DFT results

Formula & Space group & Theory & Remark & Transverse speed of sound in a polycrystal [km/s] & Elastic Debye temperature [K] \\
\hline
CsKAuAs & Ama2 & HSEsol+SOC & - & 1.107 & 116.0 \\
LiEu4Ba & P4/mmm, no. 123 & DFT (r2SCAN) & - & 1.255 & 118.3 \\
ordered Rb0.5Li0.5IO3 & Pm, no. 6 & HSE12s & - & 1.764 & 212.3 \\
Mg5CaN4 & C2, no. 5 & DFT-PBEsol & - & 4.764 & 671.5 \\
ordered Ga0.8Al0.2P0.2As0.8 & R3m, no. 160 & DFT-PBEsol & - & 3.038 & 357.3 \\
AgAuCu3 & C2/c, no. 15 & DFT-PBEsol & - & 1.776 & 249.9 \\
ZrBi2SrO6 & R3, no. 146 & DFT-PBEsol & doubtful: two programs disagree under PBEsol & 1.600 & 216.1 \\
2H-GeC & - & PET-OMAD-S (machine-learned potential) & - & 5.062 & 726.4 \\